Task: estimate the GGA-PBEsol result for migration of the aluminum self-interstitial along the Σ3 (111) symmetric grain boundary ([1-10] tilt axis) in CsCl-type NiAl (remark: not checked against measurements; the defect's lowest form includes an antisite, and might come apart).
Answer: E_segr vs the same defect in bulk NiAl (<0 = bound) -4.08 eV